Computed values

We ran r²SCAN on a monoclinic Pd₅Te(201̄) slab in C2/m (Pd₂Te-terminated, with Pd beneath and, on the other side, Pd-terminated, with Pd and Pd beneath) and found that its surface energy averaged over both terminations is 1.14 J m-2 and its mean tensile surface stress averaged over in-plane directions is 2.1 N/m. We ran r²SCAN on a tetragonal Sn₂ZnPtBa(001) slab in P4/nmm (terminated by a half-occupied layer of Ba, with Pt beneath and, on the other side, terminated by a half-occupied layer of Ba, with Sn beneath) and found that its surface energy averaged over both terminations is 0.94 J m-2 and its mean tensile surface stress averaged over in-plane directions is 0.4 N/m. When a rhombohedral IrSn₃S₈(101̄7) slab in R3̄m (terminated by S (out of 3 S), with S, 2 S (out of 3 S), 2 Sn, S (out of 3 S) and S beneath and, on the other side, terminated by 2 S (out of 3 S), with S (out of 3 S), S, SnIr, 2 S (out of 3 S) and 2 Sn beneath) is calculated with r²SCAN+rVV10, the surface energy averaged over both terminations is 0.35 J m-2 and the mean tensile surface stress averaged over in-plane directions is 0.0 N/m. We ran r²SCAN on the (10-10) surface of LuAuSi in P-6m2 (ending in Au over Si and, on the other side, ending in Lu over Si) and found that its surface energy averaged over both terminations is 1.69 J m-2 and its mean tensile surface stress averaged over in-plane directions is -0.1 N/m.